Computed values

HfZrC2 (R-3m), (10-10) surface, 5.7 Å film
functional: PW91
work function: 3.96 eV

Cu2 Ni1, slab cut parallel to the (010) plane, ~11 Å thick, outermost Cu replaced by Ag
functional: PBEsol
remark: doubtful
largest spin moment on one atom: 0.289 μB

trigonal I2 O6 Zn1 (P3, No. 143), ultrathin sheet, number of layers: 2
functional: HSE06@PBE
remark: doubtful
electron affinity: 1.93 eV

monoclinic Al1 Ga1 S3 (C2/m, No. 12), neutral missing sulfur atom (next to 3 Al and 1 Ga), simulation box of 30 atoms
functional: HSE06@PBE
computed widest gap near the Fermi level: 2.050 eV
computed gap between filled and empty levels: 2.050 eV

rhombohedral As1 Be1 P1 Pb1 (R3m, No. 160)
functional: r2SCAN
volume: 22.4 Å³ per atom

GaS (R-3m), sheet, 4 layers
functional: HSE06
electron affinity: 3.61 eV

orthorhombic MgGeN2 (Pna21)
functional: PET-OMAD-S (machine-learned potential)
volume: 11.8 Å³ per atom

tetragonal I1 La1 O1 (P4/nmm, No. 129), ultrathin sheet, number of layers: 2
functional: HSE06
ionization energy: 7.15 eV

trigonal As3 Ga1 In2 (P3m1, No. 156)
functional: HSE06+D3(BJ)
computed band gap: 0.41 eV

monoclinic ordered GaSe<sub>0.875</sub>S<sub>0.125</sub> (Cm, No. 8)
functional: HSE06@PBE
computed widest gap near the Fermi level: 1.617 eV
computed gap between filled and empty levels: 1.617 eV

orthorhombic Si2 Ta1 Ti1 (010) (Pmc2<sub>1</sub>, No. 26), 10.0 Å thick film
functional: PBE
remark: doubtful: it includes the strain energy of another functional's geometry
surface energy: 2.48 J/m²

rhombohedral ordered PbSe<sub>0.5</sub>Te<sub>0.5</sub> (R-3m, No. 166), neutral tellurium-on-selenium antisite, 28-site supercell, all Δμ = 0 relative to the elemental phases
functional: PBEsol
remark: doubtful
formation energy: 0.43 eV

monoclinic ordered W<sub>0.25</sub>Mo<sub>0.75</sub>S<sub>2</sub> (Cm, No. 8), ultrathin sheet, 1L
functional: PBE
ionization energy: 5.88 eV

trigonal ordered CdSe<sub>0.5</sub>Te<sub>0.5</sub> (11-20) (P3m1, No. 156), 4.4 Å thick film
functional: LDA
electron affinity: 3.77 eV

hexagonal Na<sub>3</sub>P
functional: PBE
lattice constant a: 4.962 Å
lattice constant c: 8.834 Å
experimental value: a = 4.98, c = 8.797 Å (Na3As type)

Hf6 S1 Se10 Te1, ultrathin sheet
functional: PBE
computed band gap: 0.50 eV

tetragonal Cl1 Cs4 F2 I1 (P4/m, No. 83), selenium on the chlorine site, 1 out of 4
functional: PBEsol
net spin moment of the cell: 0.999 μB
largest spin moment on one atom: 0.741 μB

PtZnSn2 (P-3m1)
functional: PET-OMAD-S (machine-learned potential)
shear modulus (Hill average): 22.54 GPa
Young's modulus (Hill average): 61.80 GPa
elastic constant C11: 97.55 GPa
elastic constant C12: 72.03 GPa
elastic constant C13: 55.72 GPa
elastic constant C33: 164.3 GPa

rhombohedral Bi2 Ge1 S2 Te2 (R-3m, No. 166)
functional: LDA
formation energy: -0.09 eV per atom

orthorhombic ordered Sn<sub>0.5</sub>Ge<sub>0.5</sub>O<sub>2</sub> (100) (Cmmm, No. 65), 12.9 Å thick film
functional: LDA
electron affinity: 7.58 eV

triclinic Pb7 S5 Te2 (P-1, No. 2), neutral copper interstitial, simulation box of 28 atoms
functional: PBE
computed widest gap near the Fermi level: 0.244 eV
computed gap between filled and empty levels: 0.000 eV

monoclinic ordered Si<sub>1.5</sub>Ge<sub>0.5</sub>C (Cc, No. 9)
functional: PBEsol
remark: without LO-TO splitting
highest zone-center phonon: 759 cm⁻¹

trigonal Al1 Li1 S2 (11-20) (P3m1, No. 156), 11.3 Å thick film
functional: HSE03
ionization energy: 6.62 eV

rhombohedral ordered In<sub>0.4</sub>Ga<sub>0.2</sub>Al<sub>0.4</sub>As (11-20) (R3m, No. 160), 4.1 Å thick film
functional: PBEsol
ionization energy: 5.37 eV